## magnesium cadmium selenide Mg<sub>3</sub>CdSe<sub>4</sub> (space group P-43m, No. 215), (210)-oriented surface, a half-occupied layer of MgCd termination above 2 Se, from the bulk band edges
r²SCAN+rVV10 results
EA: 3.9 eV

## Si<sub>3</sub>N<sub>4</sub> (silicon nitride), diffusion of interstitial Zr, β-phase, charge state +2, unpaired electrons: 2
RPA+ on r²SCAN's orbitals results
remark: this method missed its lab check
migration barrier along [0 0 1]: 0.69 eV

## Cd0.5Mn0.5Se (space group P63mc), random alloy
r²SCAN+rVV10 results
formation energy per atom: -0.8 eV/atom

## Al<sub>2</sub>Se<sub>3</sub> (aluminum selenide) (space group Cc, No. 9), Mn substituting for Al (Mn<sub>Al</sub>), site 4a at 0.03 0.25 0.5
r²SCAN+rVV10 with HSE06 band edges results
number of unpaired electrons per defect of charge 0: 4
number of unpaired electrons per defect of charge -1: 5

## (100) CsSb<sub>2</sub>F<sub>7</sub> surface (space group C2/c, No. 15), a half-occupied layer of Cs termination above F, from the bulk band edges
DFT (r2SCAN) results
EA: 0.3 eV

## (011) beta-germanium diselenide surface, 2 Se termination above Se, Se, Ge and 2 Ge
r²SCAN+rVV10 results
surface energy: 0.3 J/m²

## (001) CaCrP<sub>2</sub>O<sub>7</sub> surface (space group P-1, No. 2), O termination above O
r²SCAN+U results
occupied surface-state energy relative to the VBM: 0.11 eV
mean tensile surface stress (τ<sub>11</sub> + τ<sub>22</sub>)/2: 1.0 N/m

## YBiOS<sub>2</sub> (space group P4/nmm, No. 129)
hybrid DFT (HSE06) results
computed bandgap in the monolayer limit: 1.15 eV

## Sr3Ga4 (space group Immm), (013) surface, ending in Sr over Ga
DFT (r2SCAN) results
surface energy: 0.7 J/m²

## (21-30) 2H-silver aluminate surface, AgO<sub>2</sub> termination above 2 Al
DFT (r2SCAN) results
surface energy: 1.3 J/m²

## LuZn<sub>2</sub> intermetallic (space group Imma, No. 74), (101)-oriented surface, 2 Zn termination above 2 Zn
DFT (r2SCAN) results
workfunction: 3.7 eV

## Ti<sub>2</sub>CN (space group P4/mmm, No. 123), dilute Te impurity
DFT (r2SCAN) results
remark: it replaces N; with a chemical potential of -2.87 eV for the replaced atom
solution energy E<sub>sol</sub> (elemental solute reference): 6.21 eV